Calculated properties

r²SCAN run on rock salt InP (Fm-3m, #225), under uniaxial strain of -2.25% in the [111] direction finished: density of states within about 0.2 eV of the Fermi energy = 0.492 states/eV per atom, average electron speed at the Fermi level = 7.009 10⁵ m/s, E_strain = 3.443 meV/atom, uniaxial stress (tension positive) = -2.247 GPa
GGA-PBEsol run on La3ZnSn2 (P4/mmm, #123) finished: min. optical phonon freq. at Γ (imag. as negative) = 51.01 cm⁻¹
SevenNet-l3i5 (machine-learned potential) run on LuTeCl (P4/nmm, #129) finished: VRH shear modulus G = 21.75 GPa, VRH Young's modulus = 59.10 GPa, c11 = 84.43 GPa, c12 = 68.28 GPa, c13 = 50.13 GPa, c33 = 124.0 GPa
r²SCAN run on anduoite (RuAs2), under uniaxial strain of +3% in the [001] direction finished: calculated minimum vertical band gap = 0.896 eV